DFT results

Rh3Ru5 (I-4m2)
functional: RPA@r2SCAN
E_form: 0.06 eV/atom

MgPbSn2Se4 (P2/m)
functional: SG4
E_form: -0.62 eV/atom

SnHg2Zn3Se6 (C2)
functional: hybrid DFT (HSE06)
remark: doubtful: it includes the strain energy of another functional's geometry
E_form: -0.37 eV/atom

Ba3Nb2O9Zr (P-3m1)
functional: SevenNet-0 (machine-learned potential)
E_form: -2.94 eV/atom

AgAlS4Sn (C2)
functional: rSCAN
remark: doubtful: it includes the strain energy of another functional's geometry
E_form: -0.66 eV/atom

MnCo3 (P63/mmc)
functional: hybrid DFT (HSE06)
E_form: -0.12 eV/atom

Al7Au2Y3 (R-3m)
functional: PET-MAD-S 1.6 (machine-learned potential)
E_form: -0.64 eV/atom

ordered YTa0.5Nb0.5O4 (P-1)
functional: DFT-PBEsol
E_form: -3.34 eV/atom

GeInPu2 (P4/mmm)
functional: BEEF-vdW
remark: not the ground state
E_form: -0.42 eV/atom

AsB2In2P3 (P3m1)
functional: RPA@r2SCAN
E_form: 0.05 eV/atom

Nb2Mn3Au (P63/mmc)
functional: DFT-PBEsol
E_form: -0.11 eV/atom

Hf2Se3Te3V (P3m1)
functional: rev-vdW-DF2
E_form: -0.86 eV/atom

Al2BInP4 (Imm2)
functional: DFT (r2SCAN)
E_form: -0.03 eV/atom

Al2InN7Sc4 (R-3m)
functional: SevenNet-0+D3(BJ) (machine-learned potential)
E_form: -1.52 eV/atom

Ru3Ti5 (P4/mmm)
functional: DFT (LDA)
remark: doubtful: it includes the strain energy of another functional's geometry
E_form: -0.57 eV/atom

Nb2PtS6 (P-1), atomic ordering with P-1 symmetry
functional: BEEF-vdW
remark: doubtful: it includes the strain energy of another functional's geometry
E_form: -0.76 eV/atom

Ni3Ta (Pmmn)
functional: MS1
E_form: -0.34 eV/atom

ordered SrMgSn0.25Ge0.75 (Pm)
functional: PET-OMAD-S (machine-learned potential)
E_form: -0.57 eV/atom

Ga6AlP6Sb (R3m)
functional: DFT-PBEsol
E_form: -0.35 eV/atom

ScWN3 (C2/m)
functional: MACE-MPA-0 (machine-learned potential)
remark: doubtful: it relaxed to a cell whose proportions differ from the given one's by over 8%
E_form: -1.00 eV/atom

Al6NbW (C2/m)
functional: vdW-DF-C09
remark: doubtful: it includes the strain energy of another functional's geometry
E_form: -0.25 eV/atom

NaAcFeH6 (P3m1)
functional: mBEEF
E_form: -0.40 eV/atom

In2O6PbZr (R3)
functional: BLYP
remark: doubtful: it includes the strain energy of another functional's geometry
E_form: -2.07 eV/atom

Sr2PtGe (R3m)
functional: MACE-MPA-0 (machine-learned potential)
E_form: -0.71 eV/atom